- LaPdGe2Si(100) (space group I4mm, no. 107), 4.4 Å film: DFT-PBEsol (remark: doubtful) density of states within about 0.2 eV of the Fermi level 0.506 states/eV per atom
- Pb2ZrTiO6 (space group R3m), Ga substituting for Ti, 1 in 4: DFT-r2SCAN lattice constant a 5.725 Å, lattice constant c 14.23 Å, mean distance from the doped site to its 6 nearest neighbours 2.001 Å, change in volume per atom -0.422 %
- Ca3STe2 (space group P-3m1), (11-20) surface, 8.6 Å film: BLYP (remark: doubtful: it includes the strain energy of another functional's geometry) surface energy 0.46 J/m2
- GeSi11 (space group R3, no. 146), Sn_Ge, 1 in 4: DFT-r2SCAN lattice constant a 6.679 Å, lattice constant c 19.14 Å, mean distance from the doped site to its 4 nearest neighbours 2.541 Å, change in volume per atom 0.998 %
- CaOF (space group C2/m, no. 12), Cl_O, 1 in 8: rMS-RPBEl net spin moment of the cell 1 μB, largest spin moment on one atom 0.646 μB
- K2PtSb2 (space group Cmcm, no. 63): HISS calculated band gap 1.26 eV
- famatinite (Cu3SbS4), In_Sb, 1 in 4: BEEF-vdW substitution energy -0.95 eV
- TaSe4 (space group C2/c, no. 15), Ar_i[0], 30-atom cell, Se-rich: OFR2 (remark: doubtful: it includes the strain energy of another functional's geometry) formation energy 1.65 eV
- Mo3Zn2N(001) (space group P4132, no. 213), 10.1 Å film: DFT-PBEsol surface energy 2.69 J/m2
- AgCuZn2 (space group R-3m, no. 166): MACE-MPA-0 (machine-learned potential) formation energy -0.03 eV/atom
- VMo2NbS8 (space group Cm, no. 8): DFT-PBEsol density of states within about 0.4 eV of the Fermi level 0.558 states/eV per atom
- Sc4PS4 (space group I4/m), (110) surface, 11.5 Å film: DFT-HSE06 work function 3.46 eV